formula	symmetry	system	experimental value	functional	remark	result
rock salt tin monotelluride	-	under biaxial strain of +1.5% in the (0001) plane	unstrained SnTe (rock salt, Fm-3m): zone-centre TO phonon = 3.2 meV, or 25.8 cm⁻¹ (4 K)	DFT (PBEsol)	without LO-TO splitting	top zone-centre optical mode 37 cm⁻¹
tetragonal Pr₂Cr₃CoGe₄	P4̄m2, #115	-	-	DFT (PBE)	-	formation energy -0.41 eV atom⁻¹
orthorhombic Ge₆S₅Se	Amm2, #38	at 1 GPa	-	PET-MAD-S 1.6 (machine-learned potential)	-	average volume per atom 20.6 A^3/atom
monoclinic Na₂SnCPO₇	P2₁/m, #11	constrained to the Na₂SnCAsO₇ lattice	-	DFT (PBEsol)	-	mean distance to the closest neighbouring atom 1.653 angstrom; mean distance between the phosphorus site and the 4 closest atoms 1.562 angstrom